Calculated properties

* the reaction HCOOH* → CHOH* + O* on Mo(321): RPBE//rev-vdW-DF2 activation barrier from the adsorbed reactant 0.89 eV, energy of the transition state relative to the gas-phase reactant -0.18 eV
* reaction Al(Me-amd)(CH3)* → Al(CH3)* + Me-amd* on Ru(0001), Me-amd: N,N'-dimethylacetamidinate: r2SCAN+rVV10//rev-vdW-DF2 (remark: the same calculation in rev-vdW-DF2 missed its lab check) activation barrier from the adsorbed reactant 0.42 eV
* CN* → C* + N* on Rh(211): r2SCAN+rVV10//rev-vdW-DF2 (remark: the same calculation in rev-vdW-DF2 missed its lab check; the slab's lower magnetic state isn't used) activation barrier from the adsorbed reactant 1.67 eV